DFT results

Pt(111)/amorphous ZrO<sub>2</sub>/Pt(111) stack, model's 11 Pt atoms bonded to nine Pt and one O in the electrode in a stack | PBEsol on r2SCAN geometries (remark: atoms' shifts narrowly missed their lab check; one small model of the interface) | mean Pt 4f binding energy minus its electrode-interior mean in the initial-state picture: 0.02 eV | minimum initial-state ΔE<sub>B</sub>(Pt 4f) relative to the mean E<sub>B</sub> inside the electrode: -0.12 eV | maximum Pt 4f initial-state CLS with respect to the average line position in the electrode interior: 0.21 eV
Pt(111)/amorphous HfO<sub>2</sub>/Pt(111) stack, model's 11 Pt atoms bonded to nine Pt and one O in the electrode in a stack | PBEsol on r2SCAN geometries (remark: atoms' shifts narrowly missed their lab check; one small model of the interface; the stack has a lower, rebuilt form) | mean Pt 4f binding energy minus its electrode-interior mean in the initial-state picture: 0.06 eV | minimum initial-state ΔE<sub>B</sub>(Pt 4f) relative to the mean E<sub>B</sub> inside the electrode: -0.08 eV | maximum Pt 4f initial-state CLS with respect to the average line position in the electrode interior: 0.19 eV